{"formula": "GeSSe", "case": "freestanding sheet, strained +1% along both in-plane axes", "xc": "PBE+D3(BJ)-ATM+SOC", "strain energy [meV atom⁻¹]": 2.289, "mean in-plane stress (σxx + σyy)/2 (negative in compression) [N/m]": 1.010}
{"formula": "trigonal MgO2Zn", "sg": "P3m1, trigonal", "case": "uniaxial strain ε = -0.8% along [0001]", "xc": "MACE-MPA-0 (machine-learned potential)", "strain energy [meV atom⁻¹]": 0.287, "stress along the uniaxial loading direction (positive for tension) [GPa]": -0.923}
{"formula": "monoclinic Cu4Ni", "sg": "C2/m, monoclinic", "case": "biaxially strained by +1% in the (100) plane, cell otherwise fixed", "xc": "MEAM (force field)", "strain energy [meV atom⁻¹]": 2.448, "average in-plane stress (tensile positive) [GPa]": 3.282}
{"formula": "24R-silicon carbide", "case": "under biaxial strain of +3.6% in the (0001) plane", "xc": "Tersoff (force field)", "strain energy [meV atom⁻¹]": 43.62, "average in-plane stress (tensile positive) [GPa]": 18.59}
{"formula": "trigonal Al10MoW", "sg": "P312, trigonal", "case": "sheared by +1.12% between the [11-20] and [1-100] axes", "xc": "EAM (force field)", "strain energy [meV atom⁻¹]": 0.148, "σ_shear [GPa]": 0.265}
{"formula": "orthorhombic B2Co3Pd", "sg": "Fmm2, orthorhombic", "case": "uniaxial strain ε = +1.5% along [001]", "xc": "PET-OMat-S (machine-learned potential)", "strain energy [meV atom⁻¹]": 1.502, "stress along the uniaxial loading direction (positive for tension) [GPa]": 3.382}
{"formula": "HfSe8Sn2Zr", "case": "freestanding sheet, uniaxially strained in-plane by -1.2%, normal to a shortest lattice vector", "xc": "MACE-MPA-0 (machine-learned potential)", "strain energy [meV atom⁻¹]": 0.939, "2D uniaxial stress σ (positive in tension) [N/m]": -0.581}
{"formula": "orthorhombic Cd3In", "sg": "Immm, orthorhombic", "case": "uniaxial strain ε = -1.6% along [100]", "xc": "GGA-PBEsol", "remark": "doubtful", "strain energy [meV atom⁻¹]": 2.406}
{"formula": "rhombohedral MoSeTe", "sg": "R3m, rhombohedral", "case": "under biaxial strain of -2.4% in the (0001) plane", "xc": "PET-OMat-S+D3(BJ) (machine-learned potential)", "strain energy [meV atom⁻¹]": 14.87, "average in-plane stress (tensile positive) [GPa]": -4.754}
{"formula": "Si6CGe5", "sg": "P3m1", "case": "+1.6% biaxial strain in the (0001) plane, other dimensions held", "xc": "PET-OMat-S (machine-learned potential)", "strain energy [meV atom⁻¹]": 5.868, "average in-plane stress (tensile positive) [GPa]": 2.862}
{"formula": "NaMnH3", "sg": "Pm-3m", "case": "-0.75% biaxial strain in the (111) plane", "xc": "GGA-PBE", "remark": "not the ground state; doubtful: it includes the strain energy of another functional's geometry", "strain energy [meV atom⁻¹]": 1.968}
{"formula": "tetragonal BaO6SrZr2", "sg": "P4/mmm, tetragonal", "case": "uniaxial strain ε = +1.6% along [001]", "xc": "r²SCAN", "strain energy [meV atom⁻¹]": 3.136, "stress along the uniaxial loading direction (positive for tension) [GPa]": 4.423}
{"formula": "trigonal Al2AsP", "sg": "P3m1, trigonal", "case": "biaxially strained by +1.5% in the (0001) plane, cell otherwise fixed", "xc": "r²SCAN", "strain energy [meV atom⁻¹]": 6.106, "average in-plane stress (tensile positive) [GPa]": 2.913}
{"formula": "altaite (lead telluride)", "case": "under biaxial strain of -1% in the (110) plane", "xc": "MACE-MPA-0 (machine-learned potential)", "strain energy [meV atom⁻¹]": 1.566, "average in-plane stress (tensile positive) [GPa]": -0.718}
{"formula": "rutile germanium dioxide", "sg": "P4_2/mnm, tetragonal", "case": "biaxially strained by +2.25% in the (110) plane, cell otherwise fixed", "xc": "MACE-MPA-0 (machine-learned potential)", "strain energy [meV atom⁻¹]": 17.40, "average in-plane stress (tensile positive) [GPa]": 12.09}
{"formula": "AsGeSe", "case": "freestanding sheet, strained +3% along both in-plane axes", "xc": "r²SCAN", "strain energy [meV atom⁻¹]": 13.15, "mean in-plane stress (σxx + σyy)/2 (negative in compression) [N/m]": 1.634}
{"formula": "GeTiO4", "sg": "P-3m1", "case": "+0.75% uniaxial strain along [11-20]", "xc": "GGA-PBEsol", "strain energy [meV atom⁻¹]": 0.245, "stress along the uniaxial loading direction (positive for tension) [GPa]": 0.490}
{"formula": "monoclinic B2CoMnPt2", "sg": "Cm, monoclinic", "case": "under biaxial strain of +3.6% in the (001) plane", "xc": "SevenNet-l3i5 (machine-learned potential)", "strain energy [meV atom⁻¹]": 25.44, "average in-plane stress (tensile positive) [GPa]": 9.346}
{"formula": "trigonal Cd2MgO3", "sg": "P-3m1, trigonal", "case": "under biaxial strain of -2% in the (0001) plane", "xc": "GGA-PBE", "strain energy [meV atom⁻¹]": 7.552, "average in-plane stress (tensile positive) [GPa]": -4.843}
{"formula": "Ta3Nb3Si4", "sg": "Amm2", "case": "+0.8% biaxial strain in the (001) plane", "xc": "PET-OMat-S (machine-learned potential)", "strain energy [meV atom⁻¹]": 2.093, "average in-plane stress (tensile positive) [GPa]": 2.598}
{"formula": "ZrO2", "sg": "P42/nmc", "case": "+3.6% biaxial strain in the (001) plane", "xc": "optB88-vdW", "strain energy [meV atom⁻¹]": 47.22, "average in-plane stress (tensile positive) [GPa]": 17.39}
{"formula": "hexagonal HfMoN2", "sg": "P-6m2, hexagonal", "case": "uniaxial strain ε = -3% along [1-100]", "xc": "MACE-MPA-0 (machine-learned potential)", "strain energy [meV atom⁻¹]": 11.24, "stress along the uniaxial loading direction (positive for tension) [GPa]": -11.31}
{"formula": "monoclinic Ge2NiPd", "sg": "P2_1/m, monoclinic", "case": "under biaxial strain of -3% in the (010) plane", "xc": "CHGNet 0.3.0 (machine-learned potential)", "strain energy [meV atom⁻¹]": 5.480, "average in-plane stress (tensile positive) [GPa]": -1.720}
{"formula": "tetragonal Co2HfSi2", "sg": "I4/mmm, tetragonal", "case": "biaxially strained by +2.4% in the (001) plane, cell otherwise fixed", "xc": "GGA-PBEsol", "remark": "doubtful", "strain energy [meV atom⁻¹]": 20.40}